Calculated properties

[transition-state theory on optB88-vdW//r2SCAN+rVV10] amorphous Al₂O₃ with 7.2 OH per 100 Å² of surface, reaction O-H* + MoO2Cl2 → O-MoO2Cl* + HCl at a full inhibitor layer of butylsilane (bound by SiH3(nBu) + H* → SiC4H11* + H2; 2.7 per nm²), less one molecule per cell,, A = 1.11 nm², P = 10 Pa (remark: not checked against measurements; a higher saddle may lie on the way; an unconfirmed saddle; one patch of a glass that a learned potential made; the slab has a lower form; with estimated vibrations): Arrhenius Ea of the reaction from the adsorbed state at 400 °C = 0.40 eV, log10 of the rate constant from the adsorbed state in s⁻¹ at 400 °C = 10.3, log10 of the back-reaction rate constant in s⁻¹ at 400 °C = 11.2, log10 of the reaction probability per surface collision at 400 °C = -2.6
[HSE06-D3(BJ)//r2SCAN+rVV10] clean p(2×2)-reconstructed Ge(100) surface with asymmetric dimers, reaction PH2(tBu) → PH2* + tBu* (PH2(tBu) = (tert-butyl)phosphine), 1.28 nm² periodic slab model (remark: not checked against measurements): ΔE, separated reactants → adsorbed products = -1.80 eV
[transition-state theory on ωB97M-V//r2SCAN+rVV10] amorphous SiO₂ with 4.1 OH per 100 Å² of surface, reaction O-H* + Ru(EtCp)2 → O-Ru(EtCp)* + EtCpH (Ru(EtCp)2 = bis(ethylcyclopentadienyl)ruthenium) at a full inhibitor layer of octylphosphonic acid (bound by OctPO3H2 + OH* → PC8H18O3* + H2O; 4.1 per nm²), less one molecule per cell,, A = 1.45 nm², P = 10 Pa (remark: not checked against measurements; from a constrained structure, not a true saddle; one patch of a glass that a learned potential made; the reference layer relaxed to a lower form; the slab has a lower form; with estimated vibrations): log10 of the rate constant from the adsorbed state in s⁻¹ at 250 °C = -23.0
[r2SCAN+rVV10] clean (111) surface of copper, tricarbonyl(trimethylenemethane)ruthenium adsorbed on a full inhibitor layer of (dimethylamino)dimethyl(octyl)silane (bound by SiMe2(nOct)(NMe2) → SiC12H28N* + ½ H2; 1.3 per nm²), less one molecule per cell,, 1.48 nm² periodic slab model: minimum C(molecule)–Cu(surface) distance = 2.11 angstrom, h(Ru) of the precursor above the uppermost heavy atom of the unperturbed layer = -2.3 angstrom, net Bader charge on the adsorbed molecule = -0.76 e
[transition-state theory on HSE06-D3(BJ)//r2SCAN+rVV10] NH₂/NH-terminated amorphous Si₃N₄ (4.3 NH₂/nm², 4.3 NH/nm²), reaction N-H* + Ru(EtCp)2 → N-Ru(EtCp)* + EtCpH (Ru(EtCp)2 = bis(ethylcyclopentadienyl)ruthenium) at a full inhibitor layer of octylphosphonic acid (bound by OctPO3H2 + NH2* → PC8H18O3* + NH3; 4.3 per nm²), A = 1.16 nm², P = 10 Pa (remark: not checked against measurements; from a constrained structure, not a true saddle; its edge-sharing tetrahedra may be unusually reactive; one patch of a glass that a learned potential made; other bonds change too; the final products' energy is unknown; the slab has a lower form; with estimated vibrations): log10 of the site-normalized net reaction rate in s⁻¹ at 150 °C, with competing channels neglected = -96.4, log10 of the site-normalized net reaction rate in s⁻¹ at 250 °C, with competing channels neglected = -78.2, log10 of the site-normalized net reaction rate in s⁻¹ at 350 °C, with competing channels neglected = -65.9
[transition-state theory on r2SCAN+rVV10] CoSi₂(111) terminating in a Si-Co-Si sandwich layer, without adsorbates, reaction Hf(NMe2)4 → C8H23HfN4* + H* (by C-H scission; Hf(NMe2)4 = tetrakis(dimethylamido)hafnium), A = 1.10 nm², P = 10 Pa (remark: this method missed its lab check on sticking probabilities): log10(ν / s⁻¹) of the reaction out of the adsorbed state at 250 °C = 12.2, log10 of the back-reaction rate constant in s⁻¹ at 250 °C = 9.6
[ωB97M-V//r2SCAN+rVV10] chlorinated monoclinic HfO2(-111), with 2.3 terminal Cl and 6.9 bridging Cl per nm², reaction Cl* + MoF6 → F* + MoF5Cl, 1.31 nm² cell (remark: r2SCAN+rVV10 missed its lab check on barriers; includes the strain of a crowded layer; the saddle covers only part of the step): surface reaction barrier starting from the adsorbed state = 0.79 eV, transition-state energy relative to the separated reactants = 0.46 eV
[transition-state theory on r2SCAN+rVV10 (no better than guessing on published processes)] bare Cu(111) versus 4H-SiC(0001), with one H on each top Si atom, initial uptake of tetrakis(tert-butoxo)hafnium with no inhibitor, precursor partial pressure 10 Pa (remark: this method missed its lab check on sticking probabilities; first steps on ideal surfaces, not a film's selectivity; this approach missed its lab check on selectivity; uptake on H-terminated SiC is rough): log10 uptake-rate selectivity of Cu(111) over H-terminated SiC at 150 °C = 30.2, log10 uptake-rate selectivity of Cu(111) over H-terminated SiC at 250 °C = 25.4
[transition-state theory on rev-vdW-DF2//r2SCAN+rVV10] clean (110) surface of tungsten, reaction Ru(acac)3 → Ru(acac)2* + acac* (Ru(acac)3 = tris(acetylacetonato)ruthenium), A = 1.48 nm², P = 10 Pa (remark: this method missed its lab check on sticking probabilities; a higher saddle may lie on the way; a lower path may exist; a structure isn't fully relaxed; crowded by its periodic images; the adsorbed molecule has a nearly broken bond; the product can fall back, so it assumes a further step that takes 1 s): log10 of the site-normalized net reaction rate in s⁻¹ at 150 °C, with competing channels neglected = -3.5, log10 of the site-normalized net reaction rate in s⁻¹ at 250 °C, with competing channels neglected = -2.3, log10 of the site-normalized net reaction rate in s⁻¹ at 350 °C, with competing channels neglected = -1.6, log10 of the site-normalized net reaction rate in s⁻¹ at 450 °C, with competing channels neglected = -1.1
[transition-state theory on optB88-vdW//r2SCAN+rVV10] uncovered t-W₂N(001), β-Mo₂N prototype, reaction HfCl4 → HfCl3* + Cl*, A = 1.46 nm², P = 10 Pa (remark: r2SCAN+rVV10 missed its lab check on sticking probabilities; a structure isn't fully relaxed; its electronic state is in doubt; the slab has a lower form): log10 of the back-reaction rate constant in s⁻¹ at 250 °C = 11.3
[transition-state theory on r2SCAN+rVV10] bare C54-TiSi2(001), reaction C6H9* + H2 → hexyne + H* at a full inhibitor layer of 3-hexyne (bound by hexyne → C6H9* + H*; 2.6 per nm²), 1.57 nm² cell, gas at 10 Pa (remark: this method missed its lab check on layers' densities and losses; other bonds change too; the slab has a lower form): log10 of the site-normalized net reaction rate in s⁻¹ at 150 °C, with competing channels neglected = -12.7, log10 of the site-normalized net reaction rate in s⁻¹ at 250 °C, with competing channels neglected = -8.5, log10 of the site-normalized net reaction rate in s⁻¹ at 350 °C, with competing channels neglected = -5.7, log10 of the site-normalized net reaction rate in s⁻¹ at 450 °C, with competing channels neglected = -3.7
[transition-state theory on rev-vdW-DF2//r2SCAN+rVV10] clean WC(0001) (W-terminated), tetrakis(ethylmethylamido)hafnium adsorbed, 0.88 nm² periodic slab model (remark: not checked against measurements; a lower, reacted state exists; crowded by its periodic images): Arrhenius activation energy Ea,des for desorption of the intact molecule, T = 250 °C = 3.58 eV, log10 of the rate coefficient for molecular desorption in s⁻¹ at 150 °C = -18.4, log10 of the rate coefficient for molecular desorption in s⁻¹ at 250 °C = -10.2, log10 of the rate coefficient for molecular desorption in s⁻¹ at 350 °C = -4.7, log10 of the rate coefficient for molecular desorption in s⁻¹ at 450 °C = -0.8